Q: What does transition-state theory on rev-vdW-DF2//r²SCAN+rVV10 give for the reaction O-H* + Ru(tmm)(CO)3 → O-Ru(CO)3(tmm·H)* (Ru(tmm)(CO)3 = tricarbonyl(trimethylenemethane)ruthenium) at a full inhibitor layer of benzoic acid (bound by PhCOOH + OH* → C7H5O2* + H2O; 0.7 per nm²) on methyl-terminated amorphous SiO2 with residual OH (2.8 Si-CH3 and 1.4 OH per nm²), a model of SiOCH (at a gas pressure of 10 Pa, in a 1.45 nm² simulation cell) (remark: not checked against measurements; one patch of a glass that a learned potential made; the product can fall back, so it assumes a further step that takes 1 s; the slab may have a lower form; with estimated vibrations)?
A: The log10 of the net rate per site in s⁻¹, ignoring competing reactions (150 °C) is -21.1, the log10 of the net rate per site in s⁻¹, ignoring competing reactions (250 °C) is -19.8 and the log10 of the net rate per site in s⁻¹, ignoring competing reactions (350 °C) is -18.8.